DFT results

[HSE06] β-silicon nitride, Tc_Si defect, net spin 2 μB at charge +1 and 1 μB at charge 0 (remark: such energies were too low in their lab check): vertical optical emission energy, conduction band to defect, charge +1 before capture = 3.50 eV, E_abs for electron photoemission to the conduction band from q = 0 (vertical) = 4.69 eV, vertical photoluminescence energy for hole capture at charge 0 = 1.08 eV, vertical photoionization energy for hole emission from charge state +1 = 2.27 eV
[optB88-vdW//rev-vdW-DF2] reaction Ta(NH2)Cp2* → TaCp2* + NH2* on N-terminated ε-TaN(10-11) (remark: this method puts whole depositions too far uphill): reaction energy at infinite separation of the adsorbed species = -1.11 eV
[transition-state theory with Eckart tunneling on ωB97M-V//ωB97X-D3(BJ)] the gas-phase ligand exchange MoO(CH3)Cl3 + Al(CH3)3 → MoO(CH3)2Cl2 + Al(CH3)2Cl (remark: not checked against measurements; overstated, as the saddle lies below the reactants): log10 k_HPL at 100 °C (k in cm³/molecule/s) = -12.9, log10 k_HPL at 200 °C (k in cm³/molecule/s) = -13.6, log10 k_HPL at 300 °C (k in cm³/molecule/s) = -13.9, log10 k_HPL at 400 °C (k in cm³/molecule/s) = -14.2
[r2SCAN with HSE06 band edges] MgZnO₂ (magnesium zinc oxide) in No. 26, Arᵢ defect, an ordered alloy (remark: the carriers may be the host's own; a lower state may be missing; the guest may have taken a host atom's site; an unsure finite-size correction; the host's gap may be too narrow; the carriers probably lie mostly on the host's atoms): (2+/0) charge transition level above the VBM = 1.26 eV, (2+/0) charge transition level below the CBM = 2.61 eV
[r²SCAN] ordinary Al–O bond near the interface between the SiO₂ film and the polar surfaces of Al₀.₂₅Ga₀.₇₅N, 0.1 Å into the amorphous SiO2 from interface 1, the metal face, (0001), of Al0.25Ga0.75N against SiO2, total charge 0, reaction: Al-O + H2O → Al-OH + H-O (remark: one path at one site in one model; may include a change elsewhere in the stack; not checked against measurements): IS energy referenced to the separated reactants, neutral site and gas-phase H₂O = -2.30 eV, E_TS − E(site⁰) − E(H₂O, gas) = 0.09 eV, E_FS relative to neutral site + H₂O(g) = -0.06 eV
[BEEF-vdW on rev-vdW-DF2 geometries] Pt(111) (clean surface), ordered monolayer of the phosphonic acid C10H6F17O3P (R-PO(OH)2 → RPO3* + H2, R = 1H,1H,2H,2H-perfluorodecyl), 3 molecules per nm², 1 per cell (remark: not checked against measurements): reaction energy per molecule relative to the uncoated surface and gas-phase molecules (negative = favorable) = -0.11 eV, bare-surface work function Φ_0 = 5.92 eV
[HSE06 ΔSCF on r2SCAN geometries] amorphous oxide with a metal composition of In:Ga:Zn = 2:3:1, In atom (with a share of the trapped electrons; neighbours O at 2.10, 2.13 and 2.16 Å; nearest metal Ga at 2.65 Å; 1.34 Å from the defect) at an O vacancy (charge 0; the missing O was bonded to 1 In and 2 Ga; nearest metals In at 1.3 Å, Ga at 1.8 Å, Ga at 2.4 Å, In at 3.3 Å and Zn at 3.5 Å) (remark: not checked against measurements; a learned potential made the glass): In 3d BE shift vs. mean In BE of the defect-free film = -0.07 eV
[r²SCAN] amorphous indium-zinc oxide (1:5 In:Zn), O atom (bonded to 1 In and 3 Zn; 2.89 Å from the defect) at an O vacancy (charge +2; the missing O was bonded to 4 Zn; nearest metals Zn at 1.9 Å, Zn at 2.2 Å, Zn at 2.5 Å, Zn at 2.5 Å and Zn at 3.3 Å) (remark: not checked against measurements; a learned potential made the glass; without the cell's charged background, about 0.2 eV higher per unit of positive charge; with the core hole its sign may differ): ΔE_B(O 1s, initial state) with respect to the pristine-film O average = 0.73 eV, initial-state O 1s core-level binding energy shift relative to the same atom in the defect-free structure = 1.05 eV
[r2SCAN ΔSCF on r2SCAN+rVV10 geometries] amorphous SiO₂ surface at a coverage of 4.1 Si-CH₃ groups per nm², N atom (in NH; bonded to H, and to C and Si of the surface) of reacted atomic N (turned into CH3N (with CH3 from the slab, on Si)), coverage 0.69 per nm² (remark: not checked against measurements; one small patch, and a learned potential made the glass; other products may be lower): E_B(N 1s) − E_B(N 1s of N bonded to 3 H in gas-phase NH₃) = -1.35 eV, initial-state contribution to the N 1s core-level shift relative to N bonded to 3 H in gas-phase NH₃ = 0.72 eV, final-state relaxation contribution to the N 1s chemical shift from nitrogen bonded to 3 hydrogen atoms in the free NH₃ molecule = -2.07 eV
[LAK on r2SCAN geometries] BAs (F-43m) with 3.12% of the B atoms replaced by C (1.1×10²¹ cm⁻³), periodic array of neutral dopants, at the undoped r2SCAN lattice, no spin-orbit coupling (remark: not checked against measurements): Fermi energy above the conduction band edge for jellium doping of the pure host to the same electron density = 0.292 eV
[r²SCAN] Ta₂C (tantalum hemicarbide) in No. 164, Bᵢ defect, most stable site, B next to 6 Ta and 2 C, B taken from B2H6 with release of H2 (remark: not checked against measurements): energy of solution ΔE_sol (ZPE not included) = 0.42 eV, heat of solution with zero-point correction = 0.10 eV
[PBEsol + non-self-consistent spin-orbit coupling on rescaled r2SCAN geometries] Pt₂Si (diplatinum silicide) in No. 139, freestanding (101) thin film (t = 1.65 nm), 15 atomic layers, both faces Pt-terminated and cut 0.82 Å above the next Si layer: electronic density of states at the Fermi energy, N(E_F) = 0.321 states/(eV atom)
[HISS] rutile TiO2 in P42/mnm, Re on Ti's site, net spin 3 μB at charge 0 and 4 μB at charge -1 (remark: the spin is unsure; depends on the cell's size; from an extrapolated curve; such values missed their lab check): E_rel (q = -1, from the q = 0 geometry) = 1.05 eV, electron–phonon coupling strength (Huang–Rhys factor) in charge state -1, from the geometry of charge state 0 = 16
[rev-vdW-DF2] reaction Si2H6* + F* → SiH3SiH2* + HF* on Si-terminated MnP-type RhSi(011) (axes b < a < c) precovered with 10.1 F per nm², 1.58 nm² cell (remark: this method missed its lab check on clean surfaces' barriers; the surface itself rearranges; an adsorbed state may be short-lived; the layer has a lower arrangement that the search missed; the barrier may be too high, as the path starts above the reactants' lowest state; the layer rearranges into a lower form than its reference; may include a further rebuilding of the surface; a lower path, on which other bonds change too, may exist): ΔE‡ from the separately adsorbed reactants = 2.95 eV
[RPBE] diffusion of the interstitial H along the Σ3 (111)[1-10] symmetric tilt grain boundary in fluorite NiSi2 (remark: not checked against measurements): ΔE_m ([11̄0]) = 0.57 eV, ΔE_m ([112̄]) = 0.57 eV, minimum migration barrier over directions, relative to the bulk value = 0.40 eV, migration barrier in the easiest direction minus the bulk's, plus the segregation energy = -0.98 eV
[PBEsol on rescaled r2SCAN geometries] Mo (molybdenum) in No. 229, (100) cleavage with Cr replacing Mo atoms at the fracture plane, 2.52 Cr per nm² or 1 per 4 primitive cells of the plane, neutral cell, cut between atomic planes 1.58 Å apart (remark: the same calculation in r2SCAN missed its lab check; may be of another magnetic state): change in relaxed work of separation per Cr atom (bulk-to-surface segregation energy, negative if embrittling) = -0.27 eV, relative change in relaxed work of separation with respect to the pure crystal = -1.5 %
[HSE06] silicon substituted for carbon near the interface of SiO₂ with the (11̄00) face of 4H-SiC, 2.1 Å into the 4H-SiC from interface 2, at a site bonded to 4 Si (remark: one site in one model; its depth differs with its charge; this method missed its lab check): isotropic part of the 29Si hyperfine tensor at the atom with the largest spin, charge state +3 = -376.2 MHz
[r²SCAN] IrSi in Pnma, I trapped at a vacancy of Ir, I next to 6 Si and 4 Ir, including the vacancy's formation, I taken from HI with release of H2, removed Ir referred to the pure element (remark: not checked against measurements): energy of solution ΔE_sol (ZPE not included) = 5.72 eV, heat of solution with zero-point correction = 5.74 eV
[r2SCAN on HSE06 geometries] c-boron nitride, (v_B–C_N) defect complex, charge 0, spin 1, about C3v symmetry, nucleus: N with 3 B at 1.53 Å, with the most spin, mean of 3 alike (remark: in a test radical the isotropic part was over 25% off the all-electron value): isotropic part of the nitrogen-14 hyperfine tensor = 30.5 MHz, ¹⁴N dipolar HFCC A_dip (A∥ = A_iso + 2A_dip) = 14.6 MHz
[rev-vdW-DF2] hydroxylated m-HfO₂(1̄11) surface (OH coverage: 2.3 nm⁻² terminal, 2.3 nm⁻² bridging), band of the bend of OH bonded to Hf (one mode per cell) at the reacting site before the step OH* + MeSO3H → O3SMe* + H2O, 1.3 nm² cell (remark: not checked against measurements): infrared band strength per cell for out-of-plane polarisation = 23 km/mol
[PBEsol (partly with r2SCAN force constants) + T-matrix and Boltzmann transport] 4H-silicon carbide, Re_C defect, 4H polytype, quasi-cubic (k) C site, charge +1, 2 unpaired electrons, Re relaxed off the site, no free-carrier scattering, 1e20 defects/cm³ (remark: the same calculation in r2SCAN missed its lab check on dopants that give free carriers; the defect's scattering is probably a little low; leaves out scattering by the defect's spin or reorientation; from a small supercell, whose images affect the defect strongly): mean phonon scattering rate at 2 THz due solely to defect-induced IFC changes = 0.24 ns⁻¹, mean phonon scattering rate at 3 THz due solely to defect-induced IFC changes = 1.4 ns⁻¹, mean phonon scattering rate at 4 THz due solely to defect-induced IFC changes = 5.3 ns⁻¹, mean phonon scattering rate at 6 THz due solely to defect-induced IFC changes = 88 ns⁻¹, mean phonon scattering rate at 8 THz due solely to defect-induced IFC changes = 170 ns⁻¹, mean phonon scattering rate at 12 THz due solely to defect-induced IFC changes = 150 ns⁻¹
[r2SCAN on HSE06 geometries] GaN (gallium nitride), (Nᵢ–Si_Ga) defect complex, charge +1, spin 1/2, about Cs symmetry, nucleus: N with 1 N at 1.35 Å, 1 Si at 1.69 Å and 1 Ga at 1.94 Å, part of the defect, 1.35 Å from the atom with the most spin (remark: in a test radical the isotropic part was over 25% off the all-electron value): isotropic part of the nitrogen-14 hyperfine tensor = 11.8 MHz, ¹⁴N dipolar HFCC A_dip (A∥ = A_iso + 2A_dip) = 9.13 MHz
[ωB97X-D3(BJ)] the reactant complex of the gas-phase oxidative addition Ir(Me-amd)(CO) + HI → IrH(Me-amd)I(CO), singlet; Me-amd: N,N'-dimethylacetamidinate: scissile I–H bond distance = 1.62 Å, I-H MBO (bond broken on reaction) = 0.93, Ir-I internuclear distance for the bond formed in going from reactants to products = 2.56 Å, Ir–I Mayer BO (bond made in the reaction) = 0.67, Ir-H internuclear distance for the bond formed in going from reactants to products = 3.35 Å, Ir–H Mayer BO (bond made in the reaction) = 0.03
[r²SCAN] TiAl₃ (titanium trialuminide) in No. 139, Ar bound to the Al vacancy, the lowest of the inequivalent Al sites, Ar next to 4 Ti and 8 Al: shortest Ar-Ti interatomic distance = 2.72 Å, shortest Ar-Al interatomic distance = 2.99 Å, Ar–vacancy distance (vacancy on the nearest ideal Al site) = 0.00 Å
[HSE06 on r2SCAN+rVV10 geometries] co-substituted layered hexagonal Al₀.₇₅Sc₀.₂₅N (no buckling allowed) with Ca at a cation fraction of 2.08% and O at an anion fraction of 2.08%, stress-free, one quasi-random Al35Sc12CaN47O cell (remark: not checked against measurements): energy difference from the wurtzite phase, E − E_wurtzite = 119.4 meV per formula unit
[r2SCAN+rVV10] bilayer GaSe (parallel, AbbA BccB stacking), at +2% biaxial strain, sites lettered from the bottom, anions in capitals (remark: not checked against measurements): van der Waals gap (distance between facing atomic planes) = 3.272 Å, electrostatic potential jump from the vacuum below to the vacuum above = -15.1 mV, interlayer shear mode (SM) frequency for rigid layers = 13.5 cm⁻¹, layer-breathing phonon frequency with the layers treated as rigid = 24.4 cm⁻¹, difference in mean electrostatic potential at the atomic sites (upper layer minus lower) = -16.3 mV, interlayer charge transfer (electrons moved from the lower to the upper layer) = 0.67 ×10¹² cm⁻²
[PBEsol + Landauer transport] B solute at the fcc Cu Σ3 (112)[11̄0] STGB, interstitial, 1.6 solute atoms per nm² (remark: the same calculation in r2SCAN missed its lab check on pure metals' clean boundaries; may not be converged): solute-induced increase in specific grain boundary resistance = 0.113 fΩ m², Sharvin-corrected specific resistance = 0.217 fΩ m², mean electron reflection probability = 19.6 %, Landauer conductance per unit area = 0.9062 ×10¹⁵ S/m²
[BEEF-vdW on rescaled rev-vdW-DF2 geometries] interstitial oxygen just below the iridium (111) surface, the most weakly bound atom of an adsorbed layer of 15.5 O atoms/nm² (9 per cell), with the others left on the surface, most stable site up to 2.15 Å deep (remark: the same calculation in rev-vdW-DF2 missed its lab check on pure metals; metastable, as a structure with a displaced host atom lies lower; reference state: metastable, as a structure with a displaced host atom lies lower): ΔE relative to on-surface O = 1.22 eV
[PBEsol on HSE06 geometries] wurtzite AlN in P63mc, Hf on Al's site next to Hf on Al's site, charge -1, spin 1/2, about Cs symmetry, nucleus: Al with 4 N at 1.83 to 1.91 Å, 3.01 Å from the atom with the most spin (remark: the isotropic part lacks core polarization): isotropic component of the aluminum-27 hyperfine interaction = 14.4 MHz, axial part b of the aluminum-27 hyperfine interaction (A∥ = A_iso + 2b) = 1.26 MHz
[r²SCAN] amorphous indium-gallium oxide (1:2 In:Ga), O atom (bonded to 1 In and 2 Ga; 2.82 Å from the defect) at interstitial H (charge -1; as H on metal; nearest metals Ga at 1.6 Å, In at 2.5 Å, Ga at 2.7 Å, Ga at 2.8 Å and In at 3.5 Å) (remark: such values missed their lab check; a learned potential made the glass; usually not the lowest form at this charge; includes a lasting rearrangement of the glass): C_Q(¹⁷O) = 5.11 MHz, η_Q = 0.56
[PBEsol on rescaled r2SCAN geometries] W (tungsten) in No. 223, bound vacancy–helium pair, the lowest of the inequivalent W sites (remark: not checked against measurements): log₁₀(N_vac/N_host) for a trapped He fraction of 0.5 at T = 100 °C = -50.3, log₁₀(N_vac/N_host) for a trapped He fraction of 0.5 at T = 400 °C = -27.5, log₁₀(N_vac/N_host) for a trapped He fraction of 0.5 at T = 800 °C = -16.8
[r2SCAN+rVV10] acetylacetone (enol) adsorbed on fluorinated α-Al2O3(1-102), with 8.2 terminal F and 8.2 bridging F per nm², coverage 0.82 per nm², intact (remark: the surface is metastable, as it has a lower form; a bond of the surface opens): surface distortion energy = 1.67 eV, deformation energy of the adsorbate = 1.01 eV, interaction energy (E_int) of the distorted fragments, adsorbate and surface = -5.39 eV, nonlocal dispersion component of E_ads = -0.38 eV